First-principles data

V_O with added N near the a-Al<sub>2</sub>O<sub>3</sub>/a-InGaZnO<sub>4</sub> interface, 1.2 Å into the amorphous Al2O3 from interface 1 | HSE (remark: one site in one model; includes a wider rearrangement of the stack; an unsure charge correction; this method missed its lab check) | (+4/+2) charge transition level above the VBM of amorphous InGaZnO<sub>4</sub> 1.26 eV